Computed values

Task: estimate the DFT (r2SCAN) result for orthorhombic HfTiTa2B4 (Pmm2, no. 25).
Answer: bulk modulus 248 GPa

Task: estimate the r2SCAN+rVV10 result for Ga2SnTe (I-42d).
Answer: bulk modulus 47 GPa